Computed values

HSE06 predicts that trigonal intermetallic Ba2SrBi2 (#164) has a calculated energy band gap of 0.57 eV.
PBEsol predicts that Pd6SnPb (R-3m) (2 + 2 superlattice) has a calculated energy band gap of 0.00 eV.
rMS-RPBEl predicts that HfCrCu6 (P4/mmm) (1 + 1 superlattice) has a calculated energy band gap of 0.00 eV.
PET-OMat-S (machine-learned potential) predicts that tetragonal intermetallic MgCdY6Al4 (#123) ((2,2) superlattice) has a V/N of 24.5 Å³/atom.
MGGAC predicts that orthorhombic intermetallic CoPt2NiAl4 (#47) has a D(E) averaged from about 0.4 eV below to about 0.4 eV above EF of 0.321 states/eV per atom, a degree of spin polarisation around EF of -5.54 % and a largest atomic spin magnetic moment of 1.315 μ_B.
AM05 gives tetragonal intermetallic Co2Ag (#139) a D(E) averaged from about 0.4 eV below to about 0.4 eV above EF of 0.920 states/eV per atom, a degree of spin polarisation around EF of -60.06 % and a largest atomic spin magnetic moment of 1.594 μ_B.
PET-OMat-S+D3(BJ) (machine-learned potential) predicts that monoclinic lithium thallium chloride LiTlCl4 (#12) has a bulk elastic modulus of 18 GPa.
r2SCAN predicts that Ta2Nb2Mn3Fe (Pmm2) (2 + 2 superlattice) has a calculated energy band gap of 0.00 eV.
PBEsol gives tetragonal hafnium gallium germanide Hf4GaGe (#127) ((2,2) superlattice) a V/N of 19.1 Å³/atom.
GLLB-SC predicts that TiSnS4 (P2221) (2 + 2 superlattice) (remark: doubtful) has a hole effective mass mh* harmonically averaged over directions of 2.566 m_0.
PBEsol predicts that tetragonal intermetallic BaMgCoGa2 (#123) has a length of lattice vector a of 4.652 Å, a c-axis lattice parameter of 4.865 Å, a crystal density of 5.677 g/cm³, a mean distance to the closest neighbouring atom of 2.540 Å and an average distance from Ba to its 12 nearest neighbors of 3.340 Å.
PBEsol predicts that HfTiCr4 (F-43m) (1 + 1 superlattice) has a bulk elastic modulus of 209 GPa.
HSE06 gives orthorhombic intermetallic TaMoRhCu5 (#38) ((1,1) superlattice) a D(E) averaged from about 0.4 eV below to about 0.4 eV above EF of 0.520 states/eV per atom.
AM05 predicts that BaCaAg4 (Pmmm) (1 + 1 superlattice) has a D(E) averaged from about 0.4 eV below to about 0.4 eV above EF of 0.409 states/eV per atom.
r²SCAN+rVV10 predicts that an ultrathin sheet of tin zinc sulfide SnZnS2 (2L, θ = 180°, S atop S) has a D(E) averaged from about 0.2 eV below to about 0.2 eV above EF of 0.208 states/eV per atom and a bilayer binding energy of 0.337 J/m^2.
AM05 predicts that VSnO4 (P-421m) (2 + 2 superlattice) has a largest atomic spin magnetic moment of 0.977 μ_B.
r²SCAN+D3(BJ)-ATM gives hexagonal intermetallic Ti2MgZnGa2 (#187) ((1,1) superlattice) an E_form of -0.28 eV per atom.
LDA gives ZrTiTa2Co2 (Cmmm) (1 + 1 superlattice) (remark: doubtful: it includes the strain energy of another functional's geometry) an E_form of -0.28 eV per atom.
LDA gives tetragonal Ir2Co2SiGe (#99) ((1,1) superlattice) a D(E) averaged from about 0.4 eV below to about 0.4 eV above EF of 1.196 states/eV per atom, a degree of spin polarisation around EF of -10.83 % and a largest atomic spin magnetic moment of 0.362 μ_B.
r²SCAN+rVV10 predicts that rhombohedral chromium molybdenum oxide CrMoO4 (#160) ((1,1) superlattice) has a crystal density of 5.642 g/cm³, a mean distance to the closest neighbouring atom of 1.970 Å, a length of lattice vector a of 2.728 Å, a c-axis lattice parameter of 29.03 Å, an average distance from Cr to its 6 nearest neighbors of 1.936 Å and an average distance from Mo to its 6 nearest neighbors of 2.004 Å.
r2SCAN predicts that tetragonal intermetallic TaPt2Ni (#139) has a length of lattice vector a of 3.858 Å, a c-axis lattice parameter of 7.801 Å, a crystal density of 18.01 g/cm³, a mean distance to the closest neighbouring atom of 2.728 Å and an average distance from Pt to its 12 nearest neighbors of 2.738 Å.
HSE06 gives HfTiV6 (P4mm) (1 + 1 superlattice) a V/N of 14.8 Å³/atom.
PBEsol gives monoclinic Ba2La2Cu2Se3S3 (#6) ((1,1) superlattice) an E_form of -1.66 eV per atom.
r²SCAN+rVV10 predicts that orthorhombic Ga2AsP (#29) ((2,2) superlattice) has an electron band mass of 0.17 m_0.